Computed values

| crystal | case | theory | remark | shift in adsorption energy vs. the clean surface (positive if weaker) [eV] |
|---|---|---|---|---|
| COOH adsorbed on Mo(321) precovered with 1.2 PhEt per nm² | 1.67 nm² cell, PhEt: ethylbenzene | rev-vdW-DF2 | this method missed its lab check on clean surfaces; the clean surface's cell may differ in width | -0.06 |
| O2 on O/Ir(211) at an O precoverage of 9.1 atoms/nm² | 1.09 nm² surface supercell | r2SCAN+rVV10//rev-vdW-DF2 | the same calculation in rev-vdW-DF2 missed its lab check on clean surfaces; the layer rearranges into a higher form than its reference, and a lower one may exist; it may split as it lands; the layer has a lower arrangement that the search missed; the search may have missed a lower arrangement of the layer | 1.32 |
| HCO adsorbed on Ru(10-15) precovered with 1.2 dmbd per nm² | 1.69 nm² cell, dmbd: 2,3-dimethylbutadiene | rev-vdW-DF2 | this method missed its lab check on clean surfaces; the clean surface's cell may differ in width | -0.06 |